Task: estimate the MACE-MPA-0 (machine-learned potential) result for Sr2ZrFeO6 (Fm-3m) (-1.6% uniaxial strain along [110]).
Answer: atomic volume 13.1 Å³ per atom

Q: What does MACE-MPA-0 (machine-learned potential) give for Ba2TiSnO6 (P4/mmm, tetragonal) (at 4 GPa)?
A: The atomic volume is 13.5 Å³ per atom.